amorphous SiO2 film surface with an areal OH density of 4.1/nm², reaction [C6H5O3P]H* + MoCl5 → [C6H5O3P]MoCl4* + HCl at a full inhibitor layer of phenylphosphonic acid (bound by PhPO3H2 + OH* → PC6H6O3* + H2O; 3.4 per nm²), less one molecule per cell,, in-plane cell area 1.45 nm² | HSE06-D3(BJ)//r²SCAN+rVV10 (remark: not checked against measurements; from a constrained structure, not a true saddle; one patch of a glass that a learned potential made; the products lie above the transition state; the slab has a lower form) | ΔETS (vs. separated reactants) -0.33 eV
bare Cu(111) slab, reaction Hf(NMe2)4 → C8H23HfN4* + H* (by C-H scission; Hf(NMe2)4 = tetrakis(dimethylamido)hafnium) at a full inhibitor layer of benzotriazole (bound by benzotriazole → C6H4N3* + ½ H2; 4.7 per nm²), less one molecule per cell,, in-plane cell area 1.48 nm² | r²SCAN+rVV10 (remark: not checked against measurements; the inhibitors move aside, over an unknown barrier) | ΔETS (vs. separated reactants) 0.84 eV | reaction barrier from the adsorbed state 1.50 eV | energy change of reaction from isolated reactants to adsorbed products -0.37 eV
bare Ru(0001) slab, reaction HfI4 → HfI3* + I* at a full inhibitor layer of 3-hexyne (bound by hexyne → C6H9* + ½ H2; 3.2 per nm²), less one molecule per cell,, in-plane cell area 1.57 nm² | r²SCAN+rVV10 (remark: not checked against measurements; from a constrained structure, not a true saddle; the inhibitors move aside, over an unknown barrier; the top may be a constrained point on the way into the layer) | ΔETS (vs. separated reactants) -0.23 eV | shift of the transition-state energy by the inhibitor, inhibited less uninhibited surface, each at its best site 5.35 eV
amorphous Al2O3 film surface with an areal OH density of 7.2/nm², reaction MoCl5 → MoCl4* + Cl* at a full inhibitor layer of trichloro(propyl)silane (bound by Si(nPr)Cl3 + H* → SiC3H7Cl2* + HCl; 2.7 per nm²), in-plane cell area 1.11 nm² | HSE06-D3(BJ)//r²SCAN+rVV10 (remark: not checked against measurements; from a constrained structure, not a true saddle; one patch of a glass that a learned potential made; the slab has a lower form) | ΔETS (vs. separated reactants) 0.65 eV | reaction barrier from the adsorbed state 1.69 eV | shift of the transition-state energy by the inhibitor, inhibited less uninhibited surface, each at its best site 2.61 eV
amorphous Si3N4 with 4.3 NH2 and 4.3 NH per nm², reaction N-H* + MoO2(acac)2 → N-MoO2(acac)* + Hacac (MoO2(acac)2 = bis(acetylacetonato)dioxomolybdenum) at a full inhibitor layer of acetic acid (bound by AcOH + NH2* → C2H3O2* + NH3; 4.3 per nm²), 1.16 nm² cell | rev-vdW-DF2//r²SCAN+rVV10 (remark: not checked against measurements; an unconfirmed saddle; its edge-sharing tetrahedra may be unusually reactive; one patch of a glass that a learned potential made; the slab has a lower form) | ΔETS (vs. separated reactants) 1.21 eV | reaction barrier from the adsorbed state 2.08 eV | shift of the transition-state energy by the inhibitor, inhibited less uninhibited surface, each at its best site 1.54 eV
bare W(110) slab, reaction HfCp(OMe)3 → C8H13HfO3* + H* (by C-H scission; HfCp(OMe)3 = (cyclopentadienyl)trimethoxohafnium) at a full inhibitor layer of aniline (bound by aniline → C6H6N* + ½ H2; 2.0 per nm²), in-plane cell area 1.48 nm² | r²SCAN+rVV10 (remark: not checked against measurements) | ΔETS (vs. separated reactants) -0.48 eV | reaction barrier from the adsorbed state 0.64 eV | shift of the transition-state energy by the inhibitor, inhibited less uninhibited surface, each at its best site 2.81 eV | energy change of reaction from isolated reactants to adsorbed products -1.32 eV
non-crystalline GeS2, reaction Ge-S + H2O → Ge-OH + H-S of one molecule with one Ge-S bond, attack on Ge bonded to 4 S, cleaving one typical 2.22 Å bond to S that bridges 2 Ge at 100° | rev-vdW-DF2 on r²SCAN+rVV10 geometries (remark: barely checked against measurements; a learned potential made the glass; probably about 0.2 eV too low, to judge by coupled cluster on molecules; a higher saddle may lie on the way) | ETS (vs. free gas + empty glass) 0.72 eV | reaction barrier measured from the molecule's most stable state beside the bond 0.92 eV
hydroxylated monoclinic ZrO2(-111), with 4.5 bridging OH per nm², reaction O-H* + Ru(EtCp)2 → O-Ru(EtCp)* + EtCpH (Ru(EtCp)2 = bis(ethylcyclopentadienyl)ruthenium) at a full inhibitor layer of 3-hexyne (bound by hexyne + H* → C6H11*; 3.0 per nm²), 1.33 nm² cell | rev-vdW-DF2//r²SCAN+rVV10 (remark: not checked against measurements; from a constrained structure, not a true saddle) | ΔETS (vs. separated reactants) 4.99 eV | reaction barrier from the adsorbed state 5.63 eV | shift of the transition-state energy by the inhibitor, inhibited less uninhibited surface, each at its best site 4.10 eV
TiN(100) (clean surface), reaction [C4H7O]* + Hf(NMe2)4 → NMe2* + [C4H7O]Hf(NMe2)3* (Hf(NMe2)4 = tetrakis(dimethylamido)hafnium) at a full inhibitor layer of butanal (bound by butanal → C4H7O* + ½ H2; 5.6 per nm²), in-plane cell area 1.78 nm² | optB88-vdW//r²SCAN+rVV10 (remark: not checked against measurements; from a constrained structure, not a true saddle) | ΔETS (vs. separated reactants) 2.88 eV | reaction barrier from the adsorbed state 3.84 eV
amorphous HfO2 with 6.7 OH per nm², reaction HfCl4 → HfCl3* + Cl* at a full inhibitor layer of iodoethane (bound by EtI → C2H5* + I*; 1.7 per nm²), 1.19 nm² cell | rev-vdW-DF2//r²SCAN+rVV10 (remark: not checked against measurements; one patch of a glass that a learned potential made) | ΔETS (vs. separated reactants) -0.47 eV | reaction barrier from the adsorbed state 0.92 eV | shift of the transition-state energy by the inhibitor, inhibited less uninhibited surface, each at its best site 1.29 eV | energy change of reaction from isolated reactants to adsorbed products -0.93 eV
bare Co(0001) slab, reaction MoCp2H2 → MoH(C5H5)2* + H* (MoCp2H2 = bis(cyclopentadienyl)dihydridomolybdenum), in-plane cell area 0.84 nm² | optB88-vdW//r²SCAN+rVV10 (remark: r2SCAN+rVV10 missed its lab check on barriers) | ΔETS (vs. separated reactants) -1.56 eV
bare Mo(110), reaction C5H14NSi* + H2O → SiMe3(NMe2) + OH* at a full inhibitor layer of (dimethylamino)trimethylsilane (bound by SiMe3(NMe2) → SiC5H14N* + ½ H2; 2.0 per nm²), 1.54 nm² cell | RPBE//r²SCAN+rVV10 (remark: r2SCAN+rVV10 missed its lab check on layers' densities and losses) | ΔETS (vs. separated reactants) 0.72 eV | energy change of reaction from isolated reactants to adsorbed products -0.19 eV | overall energy change of reaction from isolated reactants to isolated products -1.10 eV | energy of the separated products relative to the separated reactants, with surface annealing -1.49 eV | ΔE_des (gaseous product) -0.91 eV
carbon-doped oxide (SiCOH) with one CH3 for every three Si (amorphous Si30C10O55H30 model), reaction Si-CH3 + HF → Si-F + CH4 of one molecule with one Si-CH3 bond, for one 1.83 Å Si–C bond selected for low transition-state energy, attacked Si coordinated by 3 O and 1 C, leaving C by 3 H and 1 Si, at 109°, 111° and 113° to the breaking bond | r²SCAN on r²SCAN+rVV10 geometries (remark: barely checked against measurements; the glass is a bond-switching model; probably about 0.2 eV too low, to judge by coupled cluster on molecules) | ETS (vs. free gas + empty glass) 1.41 eV | reaction barrier measured from the molecule's most stable state beside the bond 1.61 eV
amorphous SiBCN with 8% H (modelled as Si28B24N54C8H10), reaction B-N + NH3 → B-NH2 + H-N of one molecule with one B-N bond, at one 1.45 Å bond picked as typical, with the attacked B bonded to 2 N and 1 C, and the leaving N to 1 B and 2 Si at angles of 104° and 116° to the bond | r²SCAN on r²SCAN+rVV10 geometries (remark: barely checked against measurements; the glass is a bond-switching model; this glass's gap and easiest reactions may be those of defects; probably about 0.2 eV too low, to judge by coupled cluster on molecules; the attacked bond doesn't fully break) | ETS (vs. free gas + empty glass) 2.52 eV
anatase TiO2(001) surface hydroxylated with 4.7 singly coordinated (terminal) OH per nm², reaction O-H* + TiCl4 → O-TiCl3* + HCl (first ligand exchange), in-plane supercell area 1.28 nm² | RPBE//r²SCAN+rVV10 (remark: r2SCAN+rVV10 missed its lab check on barriers; other bonds change too) | relative energy of the transition state (zero = separated reactants) 0.36 eV | barrier for the back reaction of the adsorbed products 0.18 eV
hydrogenated a-SiCN containing 39 atom % H (Si36N22C28H54 supercell), reaction Si-H + H2S → Si-SH + H2 of one molecule with one Si-H bond, at one 1.49 Å bond picked as typical, with the attacked Si bonded to H at 1.49, N at 1.74, N at 1.75 and C at 1.88 Å, and the leaving H to 1 Si | r²SCAN on r²SCAN+rVV10 geometries (remark: barely checked against measurements; the glass is a bond-switching model; probably about 0.2 eV too low, to judge by coupled cluster on molecules) | ETS (vs. free gas + empty glass) 2.25 eV | reaction barrier measured from the molecule's most stable state beside the bond 2.16 eV
carbon-doped oxide (SiCOH) with one CH3 per Si (amorphous Si22C22O33H66 model), reaction Si-O + NH3 → Si-NH2 + H-O of one molecule with one Si-O bond, for one representative 1.63 Å Si–O bond, attacked Si coordinated by 3 O and 1 C, leaving O by 2 Si, Si–O–Si angle 133° | r²SCAN+rVV10 (remark: barely checked against measurements; the glass is a bond-switching model; probably about 0.2 eV too low, to judge by coupled cluster on molecules) | ETS (vs. free gas + empty glass) 1.51 eV | reaction barrier measured from the molecule's most stable state beside the bond 1.66 eV
Si40O70 model of amorphous SiOₓ with x = 1.75, reaction Si-O + H2O → Si-OH + H-O of one molecule with one Si-O bond, attack on Si bonded to 4 O, cleaving one typical 1.62 Å bond to O that bridges 2 Si at 125° | PBE0-D3(BJ) on r²SCAN+rVV10 geometries (remark: barely checked against measurements; the glass is a bond-switching model; probably about 0.2 eV too low, to judge by coupled cluster on molecules; the highest of 2 saddles) | ETS (vs. free gas + empty glass) 1.26 eV | reaction barrier measured from the molecule's most stable state beside the bond 1.68 eV